At the PBE+U level, CuZnO2 in P3m1 shows a density of states within about 0.4 eV of the Fermi level of 0.571 states/eV per atom.
According to PBE, As_{Ge} (next to 5 Ge, 3 Nb and 2 Ta) in orthorhombic Ta2NbGe6 in No. 21 (1 in 24) has a density of states within about 0.4 eV of the Fermi level of 0.348 states/eV per atom.
At the LDA level, a neutral Sn vacancy in MgSnN2 in P-6m2 (32-atom cell) (remark: doubtful) shows a density of states within about 0.4 eV of the Fermi level of 0.551 states/eV per atom.
At the PBE level, MnFe in Pm-3m (remark: doubtful: the average over energy may be far from the value at the Fermi level itself, and can even change the other way) shows a density of states within about 0.4 eV of the Fermi level of 1.266 states/eV per atom.
According to LAK, Mn_{Cu} in cubic Cu3Ni in No. 221 (16.7% Mn) has a density of states within about 0.4 eV of the Fermi level of 0.382 states/eV per atom, a spin polarisation near the Fermi level of -21.30 %, a net spin moment of the cell of 4.741 μB and a largest spin moment on one atom of 3.927 μB.
According to PBEsol, a neutral Hf vacancy in HfZrTi2N4 in C2/m (32-atom cell) has a density of states within about 0.4 eV of the Fermi level of 0.322 states/eV per atom.
According to r²SCAN+rVV10, neutral Se_{W} in hexagonal NbWS2Se2 in No. 187 (24-atom cell) has a density of states within about 0.4 eV of the Fermi level of 0.474 states/eV per atom.
According to AM05, W_{Zr} in tetragonal Zr2TaC2N in No. 139 (1 in 10) has a density of states within about 0.4 eV of the Fermi level of 0.299 states/eV per atom.